Computed values

Within PBE, a nanosheet of 3R-MoSSe (4L) (remark: doubtful) is found to have a work function φ of 3.51 eV. Within PBEsol, the (110) surface of Ru2CoSn (Fm-3m) (6.5 Å film) is found to have a mean density of states in a window of roughly ±0.2 eV centred on EF of 1.654 states/eV per atom, a near-EF spin polarization of -35.65 % and a max. atomic spin moment ms of 1.782 Bohr magnetons. Within WC, the rock salt magnesia (001) surface (film thickness 6.3 Å) (remark: doubtful: it includes the strain energy of another functional's geometry) is found to have an E_surf of 0.98 J m⁻². Measurements on it find a surface energy of 1.2 J/m² ((001) face, extrapolated to 0 K). the PtNi (100) surface (#12) (film thickness 8.7 Å) was studied in PBEsol, where its work function φ equals 5.39 eV. A Pb-for-Sn substitution (Pb_Sn) in Sn₂CoMn (#225) (6.25% Pb doping) was studied in PBEsol (remark: not the ground state), where its mean density of states in a window of roughly ±0.4 eV centred on EF equals 1.137 states/eV per atom, its near-EF spin polarization equals -42.86 %, its total magnetization of the cell equals 22.81 Bohr magnetons and its max. atomic spin moment ms equals 2.677 Bohr magnetons. Within PBE, ordered Na₂Mg₀.₅Zn₀.₅SiO₄ (#1) is found to have a mean atomic volume of 13.1 Å^3/atom. Within PBEsol, the AlInO₃ (100) surface (#12) (film thickness 12.6 Å) is found to have an ionization energy of 6.70 eV. the Tl₂Ba (101̄0) surface (#194) (film thickness 9.1 Å) was studied in PBEsol, where its work function φ equals 3.96 eV. Within r2SCAN, the Cu2Sb-type manganese aluminum germanide (001) surface (film thickness 17.5 Å) (remark: doubtful: it includes the strain energy of another functional's geometry) is found to have an E_surf of 1.27 J m⁻². Within HSE06@PBE, the ordered Sn₀.₅Ge₀.₅O₂ (110) surface (#109) (film thickness 4.6 Å) is found to have an ionization energy of 9.52 eV. ZnCd₄MgO₆ (#8) was studied in r2SCAN+D3(BJ) (remark: doubtful: it includes the strain energy of another functional's geometry), where its ΔE_mix vs. C2/m Mg₅ZnO₆ and C2/m Cd₅ZnO₆ equals 32.47 meV/atom. the Na₆SiTe (112̄0) surface (#187) (film thickness 13.3 Å) was studied in PBE, where its E_surf equals 0.25 J m⁻².